Computed values

| Compound | System | Method | Remark | Result |
|---|---|---|---|---|
| amorphous In-Ga-Zn oxide (In:Ga:Zn = 1:3:2) | O atom (neighbours Ga at 1.84 Å (which has 4 O), Ga at 1.87 Å (3 O), Ga at 1.93 Å (5 O); 2.26 Å from the defect) at an O vacancy (charge +1; the missing O was bonded to 1 Ga and 3 Zn; nearest metals Zn at 1.4 Å, Ga at 1.6 Å, Ga at 3.2 Å, Zn at 3.2 Å and Ga at 3.6 Å) | r²SCAN | a learned potential made the glass; this form is never the stable one in HSE06 | l = 0 component of the spin population in the atom's PAW augmentation sphere 0.005 electrons; atomic p spin population (PAW sphere) 0.060 electrons |
| amorphous Ga-Zn-O with Ga:Zn = 5:1 | Ga atom (neighbours O at 1.86, 1.88 and 1.88 Å; H at 1.71 Å; nearest metal Ga at 2.74 Å; 1.57 Å from the defect) at an O vacancy holding one H (charge 0; as H on metal; the missing O was bonded to 3 Ga; nearest metals Ga at 1.6 Å, Ga at 1.8 Å, Ga at 2.0 Å, Ga at 3.5 Å and Ga at 3.5 Å) | LAK on r2SCAN geometries | a learned potential made the glass; the structure isn't a minimum in HSE06; this form is never the stable one in HSE06 | l = 0 component of the spin population in the atom's PAW augmentation sphere 0.017 electrons; atomic p spin population (PAW sphere) 0.037 electrons; local d spin magnetization in the PAW sphere 0.024 electrons |
| glassy Ga₂O₃ | Ga atom (neighbours O at 1.85, 1.90, 1.98 and 2.24 Å; nearest metal Ga at 3.00 Å; 1.95 Å from the defect) with the most spin in its sphere at an O vacancy (charge +1; the missing O was bonded to 3 Ga; nearest metals Ga at 1.7 Å, Ga at 2.0 Å, Ga at 2.3 Å, Ga at 3.3 Å and Ga at 3.3 Å) | LAK on r2SCAN geometries | a learned potential made the glass; this form is never the stable one in HSE06 | l = 0 component of the spin population in the atom's PAW augmentation sphere 0.081 electrons; atomic p spin population (PAW sphere) 0.086 electrons; local d spin magnetization in the PAW sphere 0.012 electrons |
| amorphous InGaZnO4 | O atom (neighbours Zn at 1.96 Å (which has 4 O), Ga at 2.07 Å (5 O), In at 2.28 Å (6 O), In at 2.31 Å (5 O); 2.84 Å from the defect) at an O vacancy holding two H (charge +1; as one H on metal and a hydroxyl; the missing O was bonded to 1 In and 2 Ga; nearest metals Ga at 2.0 Å, Ga at 2.2 Å, In at 2.3 Å, Zn at 2.9 Å and Zn at 3.0 Å) | LAK on r2SCAN geometries | a learned potential made the glass; it may ionize in a larger cell; this form is never the stable one in HSE06 | l = 0 component of the spin population in the atom's PAW augmentation sphere 0.007 electrons; atomic p spin population (PAW sphere) 0.042 electrons |
| In-Ga-Zn oxide (amorphous, 1:4:1 metal atomic ratio) | Ga atom (neighbours O at 1.78, 1.85 and 1.85 Å; nearest metal In at 3.01 Å; 1.67 Å from the defect) at an O vacancy (charge +1; the missing O was bonded to 1 In, 1 Ga and 1 Zn; nearest metals Ga at 1.7 Å, In at 2.0 Å, Zn at 2.5 Å, Ga at 3.2 Å and Ga at 3.5 Å) | HSE06 on r2SCAN geometries | a learned potential made the glass; this form is never the stable one in HSE06 | l = 0 component of the spin population in the atom's PAW augmentation sphere 0.042 electrons; atomic p spin population (PAW sphere) 0.073 electrons; local d spin magnetization in the PAW sphere 0.017 electrons |
| In-Ga-Zn oxide (amorphous, 1:3:6 metal atomic ratio) | Zn atom (neighbours O at 1.95, 1.96 and 2.20 Å; nearest metal Zn at 2.72 Å; 1.81 Å from the defect) with the most spin in its sphere at an O vacancy (charge +1; the missing O was bonded to 1 Ga and 3 Zn; nearest metals Zn at 1.8 Å, Zn at 2.1 Å, Zn at 2.3 Å, Ga at 2.7 Å and Zn at 2.9 Å) | LAK on r2SCAN geometries | a learned potential made the glass; this form is never the stable one in HSE06 | l = 0 component of the spin population in the atom's PAW augmentation sphere 0.081 electrons; atomic p spin population (PAW sphere) 0.067 electrons; local d spin magnetization in the PAW sphere 0.002 electrons |
| amorphous In-Zn-O with In:Zn = 1:5 | O atom (neighbours Zn at 2.04 Å (which has 5 O), Zn at 2.05 Å (4 O), In at 2.22 Å (6 O), In at 2.31 Å (5 O), In at 2.61 Å (6 O); H at 2.25 Å; 2.25 Å from the defect) at interstitial H (charge 0; as H on metal; nearest metals Zn at 1.7 Å, Zn at 2.2 Å, Zn at 2.6 Å, In at 2.6 Å and Zn at 2.6 Å) | r²SCAN | a learned potential made the glass; this form is never the stable one in HSE06 | l = 0 component of the spin population in the atom's PAW augmentation sphere 0.004 electrons; atomic p spin population (PAW sphere) 0.080 electrons |
| amorphous Ga-Zn-O with Ga:Zn = 2:1 | Ga atom (neighbours O at 1.78, 1.81 and 1.83 Å; nearest metal Zn at 3.01 Å; 1.86 Å from the defect) at an O vacancy (charge +1; the missing O was bonded to 3 Ga; nearest metals Ga at 1.6 Å, Ga at 1.9 Å, Ga at 2.2 Å, Zn at 3.4 Å and Ga at 3.5 Å) | HSE06 on r2SCAN geometries | a learned potential made the glass; this form is never the stable one in HSE06 | l = 0 component of the spin population in the atom's PAW augmentation sphere 0.014 electrons; atomic p spin population (PAW sphere) 0.037 electrons; local d spin magnetization in the PAW sphere 0.014 electrons |
| amorphous Ga-Zn-O with Ga:Zn = 1:1 | H atom (neighbours Ga at 1.73 Å (which has 3 O), Zn at 1.84 Å (3 O); nearest O at 2.63 and 2.65 Å) at an O vacancy holding one H (charge 0; as H on metal; the missing O was bonded to 2 Ga and 2 Zn; nearest metals Ga at 1.6 Å, Ga at 1.7 Å, Zn at 2.1 Å, Zn at 2.4 Å and Zn at 2.9 Å) | HSE06 on r2SCAN geometries | a learned potential made the glass; this form is never the stable one in HSE06 | l = 0 component of the spin population in the atom's PAW augmentation sphere 0.065 electrons |
| In-Ga-Zn oxide (amorphous, 2:3:1 metal atomic ratio) | Ga atom (neighbours O at 1.80, 1.85, 1.90 and 1.92 Å; nearest metal Ga at 2.65 Å; 1.84 Å from the defect) at an O vacancy (charge +1; the missing O was bonded to 2 Ga and 1 Zn; nearest metals Ga at 1.8 Å, Zn at 2.1 Å, Ga at 2.2 Å, Zn at 2.8 Å and Ga at 3.2 Å) | HSE06 on r2SCAN geometries | a learned potential made the glass; it may ionize in a larger cell; this form is never the stable one in HSE06 | l = 0 component of the spin population in the atom's PAW augmentation sphere 0.004 electrons; atomic p spin population (PAW sphere) 0.003 electrons; local d spin magnetization in the PAW sphere 0.003 electrons |
| amorphous Ga-Zn-O with Ga:Zn = 1:2 | O atom (neighbours Zn at 1.97 Å (which has 4 O), Zn at 2.03 Å (4 O), Zn at 2.04 Å (4 O), Zn at 2.14 Å (4 O); H at 2.28 Å; 2.28 Å from the defect) with the most spin in its sphere at interstitial H (charge 0; as H on metal; nearest metals Zn at 1.7 Å, Zn at 1.8 Å, Zn at 1.9 Å, Zn at 2.8 Å and Zn at 3.5 Å) | LAK on r2SCAN geometries | a learned potential made the glass; the structure isn't a minimum in HSE06; this form is never the stable one in HSE06 | l = 0 component of the spin population in the atom's PAW augmentation sphere 0.008 electrons; atomic p spin population (PAW sphere) 0.198 electrons |
| amorphous In-Ga-Zn oxide (In:Ga:Zn = 2:1:2) | In atom (neighbours O at 2.08, 2.09, 2.11, 2.28 and 2.34 Å; nearest metal Zn at 3.04 Å; 4.16 Å from the defect) at an O vacancy (charge +1; the missing O was bonded to 1 In and 3 Zn; nearest metals Zn at 1.5 Å, Zn at 2.1 Å, In at 2.5 Å, Zn at 3.5 Å and Ga at 3.6 Å) | HSE06 on r2SCAN geometries | a learned potential made the glass; it may ionize in a larger cell; this form is never the stable one in HSE06 | l = 0 component of the spin population in the atom's PAW augmentation sphere 0.003 electrons; atomic p spin population (PAW sphere) 0.000 electrons; local d spin magnetization in the PAW sphere 0.000 electrons |
| In-Ga-Zn oxide (amorphous, 4:1:1 metal atomic ratio) | In atom (neighbours O at 2.12, 2.15, 2.17, 2.26 and 2.30 Å; nearest metal Ga at 3.23 Å; 1.9 Å from the defect) at an O vacancy holding one H (charge 0; as H on metal; the missing O was bonded to 3 In and 1 Zn; nearest metals In at 1.9 Å, Ga at 1.9 Å, In at 2.5 Å, In at 3.0 Å and Zn at 3.0 Å) | r²SCAN | a learned potential made the glass; the structure isn't a minimum in HSE06; it may ionize in a larger cell; this form is never the stable one in HSE06 | l = 0 component of the spin population in the atom's PAW augmentation sphere 0.041 electrons; atomic p spin population (PAW sphere) 0.040 electrons; local d spin magnetization in the PAW sphere 0.011 electrons |
| In-Ga-Zn oxide (amorphous, 2:1:1 metal atomic ratio) | O atom (neighbours Zn at 1.86 Å (which has 3 O), In at 2.21 Å (6 O), In at 2.22 Å (5 O), In at 2.29 Å (5 O); 2.74 Å from the defect) at an O vacancy (charge +1; the missing O was bonded to 3 In and 1 Zn; nearest metals In at 2.0 Å, Zn at 2.1 Å, In at 2.3 Å, In at 2.3 Å and In at 3.7 Å) | r²SCAN | a learned potential made the glass; it may ionize in a larger cell; this form is never the stable one in HSE06 | l = 0 component of the spin population in the atom's PAW augmentation sphere 0.008 electrons; atomic p spin population (PAW sphere) 0.046 electrons |
| amorphous In-Ga-O with In:Ga = 2:1 | In atom (neighbours O at 2.12, 2.16, 2.20, 2.23 and 2.25 Å; nearest metal Ga at 3.04 Å; 2.1 Å from the defect) with the most spin in its sphere at an O vacancy (charge +1; the missing O was bonded to 1 In and 2 Ga; nearest metals Ga at 2.0 Å, In at 2.1 Å, Ga at 2.6 Å, Ga at 2.9 Å and In at 3.6 Å) | r²SCAN | a learned potential made the glass; the structure isn't a minimum in HSE06; it may ionize in a larger cell; this form is never the stable one in HSE06 | l = 0 component of the spin population in the atom's PAW augmentation sphere 0.069 electrons; atomic p spin population (PAW sphere) 0.040 electrons; local d spin magnetization in the PAW sphere 0.009 electrons |
| In-Ga-Zn oxide (amorphous, 1:1:4 metal atomic ratio) | In atom (neighbours O at 2.11, 2.18, 2.21, 2.21, 2.22 and 2.53 Å; nearest metal Zn at 2.91 Å; 3.64 Å from the defect) at an O vacancy holding one H (charge 0; as H on metal; the missing O was bonded to 2 In and 2 Zn; nearest metals In at 1.9 Å, In at 2.2 Å, Zn at 2.3 Å, Zn at 2.5 Å and In at 3.5 Å) | r²SCAN | a learned potential made the glass; it may ionize in a larger cell; this form is never the stable one in HSE06 | l = 0 component of the spin population in the atom's PAW augmentation sphere 0.001 electrons; atomic p spin population (PAW sphere) 0.001 electrons; local d spin magnetization in the PAW sphere 0.000 electrons |
| In-Ga-Zn oxide (amorphous, 2:1:3 metal atomic ratio) | Zn atom (neighbours O at 1.91, 1.98, 2.02 and 2.09 Å; H at 1.83 Å; nearest metal Zn at 2.87 Å; 1.83 Å from the defect) at interstitial H (charge 0; as H on metal; nearest metals Zn at 1.8 Å, Zn at 1.9 Å, Zn at 2.6 Å, Ga at 2.6 Å and Zn at 3.0 Å) | LAK on r2SCAN geometries | a learned potential made the glass; the structure isn't a minimum in HSE06; this form is never the stable one in HSE06 | l = 0 component of the spin population in the atom's PAW augmentation sphere -0.005 electrons; atomic p spin population (PAW sphere) 0.003 electrons; local d spin magnetization in the PAW sphere 0.053 electrons |
| amorphous In-Zn-O with In:Zn = 1:2 | Zn atom (neighbours O at 1.96, 1.96, 2.00 and 2.00 Å; H at 1.69 Å; nearest metal Zn at 2.96 Å; 1.69 Å from the defect) at interstitial H (charge 0; as H on metal; nearest metals Zn at 1.7 Å, In at 2.1 Å, In at 2.5 Å, Zn at 2.9 Å and Zn at 3.0 Å) | r²SCAN | a learned potential made the glass; the structure isn't a minimum in HSE06; this form is never the stable one in HSE06 | l = 0 component of the spin population in the atom's PAW augmentation sphere -0.013 electrons; atomic p spin population (PAW sphere) -0.008 electrons; local d spin magnetization in the PAW sphere 0.094 electrons |
| In-Ga-Zn oxide (amorphous, 1:2:1 metal atomic ratio) | In atom (neighbours O at 2.16, 2.16, 2.16, 2.18, 2.25 and 2.38 Å; nearest metal Zn at 3.08 Å; 6.13 Å from the defect) at an O vacancy (charge +1; the missing O was bonded to 1 In, 1 Ga and 1 Zn; nearest metals Ga at 1.9 Å, Zn at 2.0 Å, In at 2.6 Å, In at 3.1 Å and Ga at 3.4 Å) | HSE06 on r2SCAN geometries | a learned potential made the glass; this form is never the stable one in HSE06 | l = 0 component of the spin population in the atom's PAW augmentation sphere 0.002 electrons; atomic p spin population (PAW sphere) 0.002 electrons; local d spin magnetization in the PAW sphere 0.001 electrons |
| amorphous In-Ga oxide (In:Ga = 3:1) | In atom (neighbours O at 2.05, 2.10, 2.11, 2.11 and 2.22 Å; nearest metal In at 3.16 Å; 4.99 Å from the defect) at an O vacancy (charge +1; the missing O was bonded to 2 In and 2 Ga; nearest metals Ga at 1.8 Å, Ga at 2.2 Å, In at 2.5 Å, In at 2.6 Å and In at 3.6 Å) | r²SCAN | a learned potential made the glass; it may ionize in a larger cell; this form is never the stable one in HSE06 | l = 0 component of the spin population in the atom's PAW augmentation sphere 0.007 electrons; atomic p spin population (PAW sphere) 0.002 electrons; local d spin magnetization in the PAW sphere 0.001 electrons |
| amorphous In-Ga oxide (In:Ga = 1:1) | In atom (neighbours O at 2.04, 2.05, 2.10 and 2.28 Å; nearest metal Ga at 3.07 Å; 2.33 Å from the defect) at an O vacancy holding one H (charge 0; as H on metal; the missing O was bonded to 3 In and 1 Ga; nearest metals In at 1.6 Å, Ga at 2.2 Å, In at 2.3 Å, In at 3.3 Å and Ga at 3.6 Å) | LAK on r2SCAN geometries | a learned potential made the glass; this form is never the stable one in HSE06 | l = 0 component of the spin population in the atom's PAW augmentation sphere 0.023 electrons; atomic p spin population (PAW sphere) 0.034 electrons; local d spin magnetization in the PAW sphere 0.013 electrons |
| amorphous In-Ga-O with In:Ga = 1:5 | O atom (neighbours Ga at 1.89 Å (which has 5 O), Ga at 1.96 Å (4 O), Ga at 2.02 Å (4 O), In at 2.58 Å (5 O); H at 2.29 Å; 1.7 Å from the defect) at an O vacancy holding one H (charge 0; as H on metal; the missing O was bonded to 3 Ga; nearest metals Ga at 1.7 Å, Ga at 1.8 Å, Ga at 2.2 Å, Ga at 3.4 Å and Ga at 3.5 Å) | r²SCAN | a learned potential made the glass; it may ionize in a larger cell; this form is never the stable one in HSE06 | l = 0 component of the spin population in the atom's PAW augmentation sphere 0.014 electrons; atomic p spin population (PAW sphere) 0.081 electrons |
| In-Ga-Zn oxide (amorphous, 1:1:2 metal atomic ratio) | O atom (neighbours Zn at 1.85 Å (which has 3 O), Ga at 1.88 Å (4 O), In at 2.27 Å (6 O); 3.18 Å from the defect) at an O vacancy (charge +1; the missing O was bonded to 1 In, 1 Ga and 2 Zn; nearest metals In at 1.6 Å, Zn at 2.3 Å, Zn at 2.5 Å, Ga at 2.7 Å and Zn at 3.5 Å) | LAK on r2SCAN geometries | a learned potential made the glass; this form is never the stable one in HSE06 | l = 0 component of the spin population in the atom's PAW augmentation sphere 0.002 electrons; atomic p spin population (PAW sphere) 0.072 electrons |
| In-Ga-Zn oxide (amorphous, 5:1:3 metal atomic ratio) | In atom (neighbours O at 2.09, 2.10, 2.15, 2.15 and 2.27 Å; nearest metal Zn at 3.09 Å; 5.23 Å from the defect) at an O vacancy (charge +1; the missing O was bonded to 3 In and 1 Zn; nearest metals Zn at 1.8 Å, In at 2.2 Å, In at 2.3 Å, In at 2.5 Å and In at 3.6 Å) | r²SCAN | a learned potential made the glass; it may ionize in a larger cell; this form is never the stable one in HSE06 | l = 0 component of the spin population in the atom's PAW augmentation sphere 0.003 electrons; atomic p spin population (PAW sphere) 0.000 electrons; local d spin magnetization in the PAW sphere 0.000 electrons |